Calculations on Co3Sn2S2 (R-3m) with r2SCAN meta-GGA yield a formation energy from the elements of -0.29 eV/atom.
Calculations on Pb3ZrTi2O9 (Pmm2) with r2SCAN meta-GGA yield a formation energy from the elements of -2.59 eV/atom.
Calculations on Ba2CuZn (P6_3/mmc) with r2SCAN meta-GGA yield a formation energy from the elements of -0.12 eV/atom.
Calculations on Ta4NiGa (I422) with r2SCAN meta-GGA yield a formation energy from the elements of -0.25 eV/atom.
With r2SCAN meta-GGA, we obtain for Bi8IrSi7O28 (P1) a formation energy from the elements of -2.06 eV/atom.
With r2SCAN meta-GGA, we obtain for CaVF5 (C2/c) a formation energy from the elements of -3.69 eV/atom.
With r2SCAN+rVV10, we obtain for Ga2SiTe (P-3m1) a formation energy from the elements of -0.11 eV/atom.
With r2SCAN meta-GGA, we obtain for Hf2Zr2O (Cmce) a formation energy from the elements of -1.20 eV/atom.